Simulation summary

- Ti2Sn in I4/mmm: r2SCAN+SOC formation energy per atom -0.35 eV per atom
- InAl3B4As8 in Cm: r2SCAN+SOC near-Fermi-level density of states (DOS, window half-width ≈ 0.4 eV) 0.055 states/eV per atom
- NiV2S4(010) slab in C2/m, 4.8 Å film: r2SCAN meta-GGA theoretical energy band gap 0.00 eV
- aluminum oxide (Al2O3) in P2_1/c, substitutional P impurity at the O site (PO) (site 1 of 3), 4.17% P: HISS (remark: doubtful) theoretical max. energy gap near E_F 2.042 eV; vs observed: undoped Al2O3 (α, R-3c): band gap 8.8 eV (300 K)
- Ag2Zn3Ga2 in C2/m: r2SCAN meta-GGA cell parameter a 8.593 angstrom, cell parameter along the b axis 3.843 angstrom, c 6.833 angstrom, density 8.122 g/cm³, mean NN distance 2.665 angstrom, cell angle beta (conventional cell) 92.44 deg
- Fe2Ni7 in P-31m, substitutional Pd impurity at the Ni site (PdNi) (next to 6 Fe and 6 Ni), 1 in 21: r2SCAN meta-GGA near-Fermi-level density of states (DOS, window half-width ≈ 0.4 eV) 0.878 states/eV per atom, spin polarization near the Fermi level -66.99 %, cell spin magnetic moment 31.85 μB, largest atomic spin magnetic moment 3.028 μB
- BaSr2Fe2O6(101) slab in I4/mmm, 3.8 Å film: PBEsol+DMFT (remark: not the ground state) maximum dynamically screened moment of a d shell in the paramagnetic state 4.691 μB, maximum instantaneous local moment of a d shell 4.720 μB
- Cd5HgS3Se3 in P3m1, neutral Cd-on-Hg antisite (CdHg), 48-atom cell, from the pure elements: vdW-DF-cx (remark: doubtful: it includes the strain energy of another functional's geometry) defect formation enthalpy ΔH_f -0.84 eV
- MnPt2Se6 in C2/m, isolated sheet, 2 layers: r2SCAN+rVV10 ionization potential 5.51 eV
- Li5CuO4, (100)-oriented film, about 10 Å thick (on the ordered crystal's own axes): TASK theoretical direct band gap 1.509 eV
- LaAuCu2, (11-20)-oriented film, about 9 Å thick (on the ordered crystal's own axes), with Zn for the outermost Au: HSE06 hybrid DFT theoretical energy band gap 0.00 eV
- Ga3AlSeTe5 in Cm, substitutional Bi impurity at the Te site (BiTe) (site 2 of 5), 1 in 15: GGA-PBEsol substitution energy E_sub 0.97 eV
- ScAsTe(100) slab in P4/nmm, 3.9 Å film: r2SCAN meta-GGA mean NN distance 2.740 angstrom, distance between the top and bottom atomic planes of the slab 3.461 angstrom, shortest interatomic distance 2.580 angstrom
- Hf4SbAs2P in P-6m2: MACE-MPA-0 (machine-learned potential) Voigt–Reuss–Hill shear modulus 61.52 GPa, Young's modulus (Voigt–Reuss–Hill average) 157.9 GPa, second-order elastic constant C11 169.7 GPa, second-order elastic constant C12 69.76 GPa, second-order elastic constant C13 111.7 GPa, second-order elastic constant C33 191.6 GPa
- GeBiSbTe4 in Pm, isolated sheet, 1 layer: r2SCAN+rVV10 cleavage energy 0.31 J/m²
- Ba3Sr3Ca in P6_3/m, substitutional Na impurity at the Ca site (NaCa), 25% Na: SOGGA11 near-Fermi-level density of states (DOS, window half-width ≈ 0.4 eV) 1.584 states/eV per atom
- YZnGa3(100) slab in I4mm, 8.3 Å film: GGA-PBEsol work function 4.24 eV
- Fe3Ni7 in C2/m: PET-OMat-S (machine-learned potential) bulk modulus 168 GPa
- TiZnBi, (001)-oriented film, about 14 Å thick ({001} on the underlying tetragonal axes), with Sb for the outermost Bi: HSE03+SOC work function 4.36 eV
- KLi2AcBi2(11-20) slab in P-3m1, 9.8 Å film: r2SCAN meta-GGA specific surface energy 0.58 J/m²
- NaAgCl6 in P-1, neutral Li at an interstitial site (Li_i), 32-atom cell, from the pure elements: DFT-LDA (remark: doubtful: it includes the strain energy of another functional's geometry) defect formation enthalpy ΔH_f -3.14 eV
- magnesium orthosilicate (Mg2SiO4) in P-3m1, substitutional As impurity at the Si site (AsSi), 1 in 6: AM05 cell spin magnetic moment 0.999 μB, largest atomic spin magnetic moment 0.254 μB
- AuAg4 in I4/m: WC+SOC near-Fermi-level density of states (DOS, window half-width ≈ 0.2 eV) 0.267 states/eV per atom
- Co2Pt2Cu(010) slab in Imm2, 7.2 Å film: GGA-PBEsol work function 5.14 eV
- ScNiGa4 in P2_1/m, substitutional Cd impurity at the Ga site (CdGa) (2-fold site), 1 in 16: r2SCAN+rVV10+SOC near-Fermi-level density of states (DOS, window half-width ≈ 0.4 eV) 0.293 states/eV per atom
- YTiF6 in Fm-3m: SevenNet-0 (machine-learned potential) (remark: without LO-TO splitting) maximum zone-center phonon frequency (no LO-TO splitting) 567 cm^-1
- AgAu7CuSn2 in Cm: WC near-Fermi-level density of states (DOS, window half-width ≈ 0.4 eV) 0.317 states/eV per atom
- AlB2As3 in P3m1, neutral Al vacancy, 54-atom cell, from the pure elements: SevenNet-0 (machine-learned potential) defect formation enthalpy ΔH_f -0.08 eV
- Fe3Ir, (100)-oriented film, about 8 Å thick ({0001} on the underlying hexagonal axes), with Mn for the outermost Fe: GGA-PBEsol (remark: doubtful) mean NN distance 2.465 angstrom, z_max − z_min of the atomic positions 6.049 angstrom, distance from a substituent to the closest unsubstituted atom of the slab 2.447 angstrom
- Pt3PdS8 in R-3m, sheet, 2 layers: r2SCAN meta-GGA electron affinity 5.29 eV
- Ti4Nb3C3N4 in I4mm: optPBE-vdW near-Fermi-level density of states (DOS, window half-width ≈ 0.4 eV) 0.413 states/eV per atom
- Ra2PbTeO6(110) slab in Fm-3m, 6.2 Å film: r2SCAN+rVV10 ionization potential 5.31 eV